DFT results

When w-BN [P63mc] is calculated with PBE+D3(BJ), the lowest optical phonon at the zone centre (negative if imaginary) is 473.3 cm⁻¹ and the mean electronic relative permittivity is 4.608. In experiments on BN (phase not stated), the electronic permittivity is 4.5.
We ran DFT-PBE on ZrTiO2 [P-6] and found that its density of states within about 0.4 eV of the Fermi level is 0.175 states/eV per atom.